DFT results

Task: estimate the HSE06 result for Be1 Cs2 O4 Si1 in C2.
Answer: calculated band gap Eg 6.37 eV

Q: What does r2SCAN+U give for Li6 Mn3 O16 Sn5 in P1?
A: The net spin moment is 0.00 μB/atom.

Task: estimate the r2SCAN+rVV10 result for I4 In1 Mg1 in P222.
Answer: ΔHf -0.83 eV/atom

Task: estimate the r2SCAN+U result for Ba1 Ni1 O5 Pr2 in Immm.
Answer: ΔHf -2.96 eV/atom

Task: estimate the HSE06 result for Li1 Lu1 O8 W2 in C2/c.
Answer: net spin moment 0.00 μB/atom

Q: What does r2SCAN+U give for Mn1 O3 Tl2 in P1?
A: The ρ_calc is 7.62 g/cm³.

Task: estimate the r2SCAN result for Ni3 Re2 Si1 in P6₃/mmc.
Answer: modulus of elasticity in shear 150 GPa and E-modulus 388 GPa

Task: estimate the BEEF-vdW result for As1 Tl1 Y2 in P6₃/mmc.
Answer: cell volume per atom 28.2 Å³/atom

Q: What does r2SCAN give for Ba1 Ir1 in P4/mmm?
A: The ρ_calc is 10.31 g/cm³, the cohesive energy (E_coh) is 4.21 eV/atom and the DOS(EF) is 0.529 per eV per atom.

Task: estimate the PBE result for Ba1 H1 Sb1 Zn1 in P3m1.
Answer: ΔHf -0.67 eV/atom

Task: estimate the r2SCAN+rVV10 result for Li2 Mn2 O1 S2 in I4/mmm.
Answer: ΔHf -1.45 eV/atom

Q: What does r2SCAN+U give for Cl2 F4 Rb3 Ti1 in P4/mmm?
A: The cell volume per atom is 22.4 Å³/atom.

Q: What does PBE give for B4 Co2 Fe2 Sc1 in P4₂mc?
A: The ρ_calc is 6.30 g/cm³, the energy relative to competing phases is 24 meV per atom, the cohesive energy (E_coh) is 5.93 eV/atom and the DOS(EF) is 0.51 per eV per atom.

Q: What does PBE give for Hg1 Mn2 Ni1 O6 in R3̄?
A: The cell volume per atom is 10.8 Å³/atom.

Task: estimate the r2SCAN+rVV10 result for K₃FeO₄ (potassium ferrate(V)) in I4̄2m.
Answer: ρ_calc 2.70 g/cm³ and cohesive energy (E_coh) 3.95 eV/atom

Q: What does r2SCAN+U give for Ti2SiO6 in Fdd2?
A: The net spin moment is 0.00 μB/atom.

Task: estimate the r2SCAN+U result for Ba4 Fe1 O5 in Pmmm.
Answer: ρ_calc 5.95 g/cm³ and energy relative to competing phases 32 meV per atom

Task: estimate the r2SCAN+U result for O5 Tc1 V2 in C2/c.
Answer: cell volume per atom 10.7 Å³/atom

Q: What does r2SCAN give for ThNI (thorium nitride iodide) in P4/nmm?
A: The net spin moment is 0.00 μB/atom.

Task: estimate the r2SCAN+U result for Cs2 F6 Sc1 V1 in I4/mmm.
Answer: highest magnetic moment on any atom 2.55 μ_B, saturation magnetisation μ_0M_s 0.00 T and energy of the lowest non-ferromagnetic order relative to the ferromagnetic state -1 meV per magnetic atom

Task: estimate the r2SCAN result for Au9 Y1 in P4/m.
Answer: ΔHf -0.29 eV/atom

Q: What does r2SCAN give for Bi1 Cu1 Eu1 in P6₃/mmc?
A: The ΔHf is -0.62 eV/atom.

Q: What does r2SCAN give for TaNF in P4/nmm?
A: The ΔHf is -2.01 eV/atom.

Q: What does r2SCAN give for B2 Co4 Hf2 Ni1 Ti1 in P4/mbm?
A: The ΔHf is -0.51 eV/atom.

Task: estimate the r2SCAN result for alpha-ruthenium tetraphosphide in P2₁/c.
Answer: ρ_calc 4.82 g/cm³, energy relative to competing phases 17 meV per atom and cohesive energy (E_coh) 4.48 eV/atom
Experiment gives it a density of 4.86 g/cm³ (r (CdP4 type), 298 K, X-ray density).

Task: estimate the r2SCAN result for Al2 Ba5 Pb1 in I4/mcm (ISPIN = 1).
Answer: ΔHf -0.36 eV/atom

Task: estimate the r2SCAN+U+rVV10 result for Cl1 F1 Mn1 in Pmn2₁.
Answer: ΔHf -2.24 eV/atom

Q: What does r2SCAN give for Ca1 Tl1 Zn1 in P6̄m2?
A: The ρ_calc is 7.12 g/cm³, the energy relative to competing phases is 21 meV per atom, the cohesive energy (E_coh) is 2.25 eV/atom and the DOS(EF) is 0.26 per eV per atom.

Q: What does r2SCAN give for Na3Nb3O6(BO3)2 in Cc?
A: The ΔHf is -2.69 eV/atom.

Task: estimate the r2SCAN+rVV10 result for Al3 Sb1 Se4 in P2₁/m.
Answer: ΔHf -0.81 eV/atom

Task: estimate the r2SCAN result for As2 Cd1 Li1 Y1 in P3m1.
Answer: calculated band gap Eg 0.89 eV

Q: What does PBE give for Au1 Os4 Pt1 Ta2 in I4/mmm?
A: The cell volume per atom is 15.5 Å³/atom.